HfVSe₃Te (space group Pm), collinear AFM, moments changing sign from one (001) plane to the next by rev-vdW-DF2 → a-axis lattice constant 6.281 angstrom, b-axis length 3.586 angstrom, length of lattice vector c 12.53 angstrom, mass density 6.988 g/cm³, mean nearest-neighbour (NN) spacing 2.585 angstrom